Q: What does r2SCAN ΔSCF on r2SCAN+rVV10 geometries give for a C atom (in CH3O3S; bonded to 3 H and S) of the adsorbed product of the step OH* + MeSO3H → O3SMe* + H2O on amorphous SiO$_{2}$ bearing 4.1 OH groups per square nanometer (θ = 0.69 nm⁻²) (remark: not checked against measurements; one small patch, and a learned potential made the glass; the surface is metastable, as it has a lower form; the product may have lower forms)?
A: The E$_{B}$(C 1s) − E$_{B}$(C 1s, C bonded to 3 H and S in gas-phase MeSO3H) is -0.04 eV, the initial-state part of the C 1s shift (relative to C bonded to 3 H and S in gaseous MeSO3H) is 0.63 eV and the final-state (screening) part of the C 1s shift (relative to C bonded to 3 H and S in gaseous MeSO3H) is -0.67 eV.

Q: What does RPBE ΔSCF on r2SCAN+rVV10 geometries give for a C atom (in C4F4; bonded to C and F, and to 3 Mo of the surface) of reacted hexafluorobutadiene (split into C4F4 (on Mo) and 2 × F (on Mo)) on clean Mo(110) (θ = 0.89 nm⁻²) (remark: not checked against measurements; other products may be lower)?
A: The C 1s core-level shift (CLS) referenced to C with 2 F and one C as neighbors in the free C$_{4}$F$_{6}$ molecule, with the surface's pre-adsorption work function added is -5.99 eV.

Q: What does r2SCAN ΔSCF on r2SCAN+rVV10 geometries give for a C atom (in C13H17HfO; bonded to 3 H and O) of reacted Hf(MeCp)2Me(OMe) (split into C13H17HfO (on Ru) and CH3 (on Ru)) on clean Ru(0001) (θ = 0.63 nm⁻²) (remark: not checked against measurements; other products may be lower)?
A: The core-level C 1s binding-energy shift (relative to C bonded to 3 H and O in gaseous Hf(MeCp)2Me(OMe), after adding the adsorbate-free surface's work function) is -0.47 eV, the initial-state part of the C 1s shift (relative to C bonded to 3 H and O in gaseous Hf(MeCp)2Me(OMe), after adding the adsorbate-free surface's work function) is 1.77 eV and the final-state (screening) part of the C 1s shift (relative to C bonded to 3 H and O in gaseous Hf(MeCp)2Me(OMe), after adding the adsorbate-free surface's work function) is -2.24 eV.

Task: estimate the r2SCAN ΔSCF on r2SCAN+rVV10 geometries result for a C atom (bonded to 2 O and C) of intact adsorbed tBuCOOH on amorphous HfO2 with 6.7 OH per nm² (coverage 0.84 per nm²) (remark: not checked against measurements; one small patch, and a learned potential made the glass; at best metastable, as a reacted form is lower; less sure, as electrons probably drifted into a level that the hole pulls down).
Answer: core-level C 1s binding-energy shift (relative to C bonded to 2 O and C in gaseous tBuCOOH) -1.08 eV and final-state (screening) part of the C 1s shift (relative to C bonded to 2 O and C in gaseous tBuCOOH) -1.73 eV